Simulation summary

crystal, symmetry, system, theory, remark, result
PdPtNi2GeSi, P4mm, -, GGA-PBEsol, -, density of states within about 0.4 eV of the Fermi level 0.215 states/eV per atom
Ba3SrGa4Si4, P-6m2, -, HISS, -, density of states within about 0.4 eV of the Fermi level 0.339 states/eV per atom
Zr2CrMnFe2, C2/m, -, GGA-PBEsol, -, density of states within about 0.4 eV of the Fermi level 1.113 states/eV per atom; spin polarisation near the Fermi level -9.17 %; shear modulus (Hill average) 57.96 GPa; Young's modulus (Hill average) 156.9 GPa; highest zone-centre vibration of the computed cell 328.9 cm⁻¹; largest spin moment on one atom 1.298 μB
MnRu3Sn8, P422, -, mBEEF, -, density of states within about 0.4 eV of the Fermi level 0.501 states/eV per atom; spin polarisation near the Fermi level -21.95 %; largest spin moment on one atom 3.892 μB
Ti4TaV3Mn2, Amm2, -, r²SCAN, -, density of states within about 0.4 eV of the Fermi level 1.305 states/eV per atom; highest zone-centre vibration of the computed cell 320.7 cm⁻¹
Ca2FeN2, C2/m, -, r²SCAN+SOC, not the ground state, "density of states within about 0.4 eV of the Fermi level 0.218 states/eV per atom; largest spin moment on one atom 1.742 μB; largest orbital moment on one atom, in size 0.030 μB"
SrGa2, P63/mmc, -, LDA, -, density of states within about 0.4 eV of the Fermi level 0.239 states/eV per atom
Ni6In5Sn, R32, +2.25% shear deformation between [0001] and [1-100], HSE03, -, density of states within about 0.4 eV of the Fermi level 0.374 states/eV per atom; energy relative to the unstrained cell 1.293 meV/atom; shear stress 1.095 GPa
Ga2NP, Cm, -, BEEF-vdW, -, density of states within about 0.4 eV of the Fermi level 0.079 states/eV per atom
MgZr3, Fmmm, -, GGA-PBEsol, -, density of states within about 0.4 eV of the Fermi level 0.962 states/eV per atom
La3YAl8, P3m1, -, r²SCAN, -, density of states within about 0.4 eV of the Fermi level 0.560 states/eV per atom
YLuH4, P4/nmm, "SL with (m, n) = (2, 2)", GGA-PBEsol, -, density of states within about 0.4 eV of the Fermi level 0.206 states/eV per atom; shear modulus (Hill average) 57.61 GPa; Young's modulus (Hill average) 143.1 GPa; Poisson's ratio (Hill average) 0.242; longitudinal speed of sound in a polycrystal 4.960 km/s; transverse speed of sound in a polycrystal 2.893 km/s
Na2ScMnSe4, P2/m, -, PBEsol+SOC, -, "density of states within about 0.4 eV of the Fermi level 0.240 states/eV per atom; largest spin moment on one atom 3.800 μB; largest orbital moment on one atom, in size 0.024 μB"
MoSi5C6, P3m1, -, GGA-PBEsol, -, density of states within about 0.4 eV of the Fermi level 0.185 states/eV per atom; shear modulus (Hill average) 150.1 GPa; Young's modulus (Hill average) 367.9 GPa; elastic constant C11 452.0 GPa; elastic constant C12 125.3 GPa; elastic constant C13 86.53 GPa
W2B, I4/mcm, -, HSE, -, density of states within about 0.4 eV of the Fermi level 0.420 states/eV per atom
Co4Ni3Pt3Cu2, I4/mmm, -, r²SCAN+rVV10, -, density of states within about 0.4 eV of the Fermi level 0.773 states/eV per atom; spin polarisation near the Fermi level -59.23 %; largest spin moment on one atom 2.074 μB; energy of mixing from Co2Pt3Cu and Co2Ni3Cu in the P4/mmm structure -18.09 meV/atom
Hf5Ta3V4, I4mm, -, MS0, -, density of states within about 0.4 eV of the Fermi level 1.306 states/eV per atom; energy of mixing from Ta2V and Hf2V in the P4/nmm structure 63.95 meV/atom
V8Se3S, I4mm, -, optB88-vdW, -, density of states within about 0.4 eV of the Fermi level 0.790 states/eV per atom
ZrTiV4Mo6, C2/m, -, r²SCAN+SOC, -, density of states within about 0.4 eV of the Fermi level 1.034 states/eV per atom
KF2, I4/mmm, -, r²SCAN, "doubtful: the average over energy may be far from the value at the Fermi level itself, and can even change the other way", density of states within about 0.4 eV of the Fermi level 0.890 states/eV per atom
NbSn2PtSe8, P2/m, constrained to the NbSn2PtS8 lattice, HSE12s, -, density of states within about 0.4 eV of the Fermi level 0.229 states/eV per atom
Rh3MgIn2, P-3m1, -, optB88-vdW, -, density of states within about 0.4 eV of the Fermi level 0.296 states/eV per atom
Nb4Ru, R-3m, -, SCAN, -, density of states within about 0.4 eV of the Fermi level 0.647 states/eV per atom
Rh5Au4, I4/mmm, -, WC, -, density of states within about 0.4 eV of the Fermi level 1.534 states/eV per atom
BaCa2Sr3F6, C2/m, -, r²SCAN, -, density of states within about 0.4 eV of the Fermi level 0.427 states/eV per atom; highest zone-centre vibration of the computed cell 317.7 cm⁻¹; energy of mixing from BaSrF2 and CaSrF2 in the R-3m structure 14.30 meV/atom
Ti2ZnN, Cmcm, -, OFR2, -, density of states within about 0.4 eV of the Fermi level 0.536 states/eV per atom
Sr2ZnCd3Ge2Si2, C2, -, GGA-PBEsol, -, density of states within about 0.4 eV of the Fermi level 0.293 states/eV per atom; highest zone-centre vibration of the computed cell 332.4 cm⁻¹
VHg2, I4/mmm, -, GGA-PBEsol, -, density of states within about 0.4 eV of the Fermi level 0.775 states/eV per atom; largest spin moment on one atom 0.278 μB
MoWS6, C2/m, -, r²SCAN, -, density of states within about 0.4 eV of the Fermi level 0.564 states/eV per atom; highest zone-centre vibration of the computed cell 475.0 cm⁻¹
CuAl5, C2/m, -, rev-vdW-DF2, -, density of states within about 0.4 eV of the Fermi level 0.381 states/eV per atom
Cr6MnCoSn4, I4mm, -, PBEsol+SOC, doubtful, "density of states within about 0.4 eV of the Fermi level 1.071 states/eV per atom; largest spin moment on one atom 1.903 μB; largest orbital moment on one atom, in size 0.007 μB"
SiC2P4, Pn-3m, -, r²SCAN, -, density of states within about 0.4 eV of the Fermi level 0.537 states/eV per atom